Simulation summary

HSE06 gives a Cu interstitial defect (Cuᵢ) in zinc oxide (ZnO) (charge state +1) a distance between Cu and its 2nd closest neighboring Zn atom of 2.40 angstrom and a Cu–Zn stretching force constant for the 2nd nearest Zn atom of 4.5 eV/Å².